Calculated properties

GaAlAs2 (P-4m2) at a substitutional Si doping level of 1.4×10²¹/cm³ (12.5% of Al positions), neutral dopants arranged periodically in an ordered alloy, fixed undoped r2SCAN cell, without spin-orbit interaction by TASK on r²SCAN geometries (remark: not checked against measurements) -> undoped-host Γ-valley offset EΓ − Ec 0.159 eV, Γ-valley energy relative to the conduction band edge (doped minus undoped) -0.013 eV, separation above the conduction band edge of the valley at 0.94 of the way from Γ to M, undoped host 0.352 eV, Δ(E_valley − E_CBM) on doping for the conduction valley at fraction 0.94 from Γ toward M -0.024 eV
GaAlAs2 (P-4m2) with Si on 1.56% of the As sites (3.4×10²⁰ cm⁻³), ordered alloy, periodic array of neutral dopants, at the undoped r2SCAN lattice, no spin-orbit coupling by r2SCAN (remark: not checked against measurements) -> undoped-host Γ-valley offset EΓ − Ec 0.074 eV, Γ-valley energy relative to the conduction band edge (doped minus undoped) 0.007 eV, separation above the conduction band edge of the valley at 0.94 of the way from Γ to M, undoped host 0.304 eV, Δ(E_valley − E_CBM) on doping for the conduction valley at fraction 0.94 from Γ toward M -0.008 eV